Task: estimate the r2SCAN meta-GGA result for Ru2Co2NiAl5 [Amm2].
Answer: total magnetic moment per atom 0.0 μB/atom

Q: What does r2SCAN+rVV10 give for MnPt2Cu6 [C2/m] (remark: not the ground state)?
A: The total magnetic moment per atom is 0.5 μB/atom.

Q: What does PBEsol+SOC give for CaMnCl4 [P2/m]?
A: The total magnetic moment per atom is 0.8 μB/atom.

Q: What does DFT (PBEsol) give for the (010) surface of Co4PdNi3 [C2/m] (5.0 Å film)?
A: The total magnetic moment per atom is 1.2 μB/atom.

Q: What does DFT (PBEsol) give for Mn2FeAs(110) surface [F-43m] (10.0 Å film) (remark: doubtful)?
A: The total magnetic moment per atom is 0.6 μB/atom.

Q: What does r2SCAN meta-GGA give for ScMnSi [P4/nmm]?
A: The total magnetic moment per atom is 0.8 μB/atom.

Task: estimate the optB88-vdW result for the (010) surface of Fe4ZnGa [C2/m] (4.0 Å film).
Answer: total magnetic moment per atom 1.7 μB/atom

Task: estimate the DFT (PBEsol) result for ZrCo3Ni3Si6 [Cmm2].
Answer: total magnetic moment per atom 0.0 μB/atom

Task: estimate the rMS-RPBEl result for TiTaMnIr(110) surface [F-43m] (4.3 Å film).
Answer: total magnetic moment per atom 0.2 μB/atom

Q: What does r2SCAN meta-GGA give for AuCoS2(10-10) surface [R-3m] (4.8 Å film) (remark: doubtful)?
A: The total magnetic moment per atom is 0.2 μB/atom.

Task: estimate the BEEF-vdW result for Co4PdNi(11-20) surface [P-6m2] (5.1 Å film).
Answer: total magnetic moment per atom 1.4 μB/atom

Task: estimate the HSE06 hybrid DFT result for Ru3Co2Ni(11-20) surface [P3m1] (7.9 Å film).
Answer: total magnetic moment per atom 1.1 μB/atom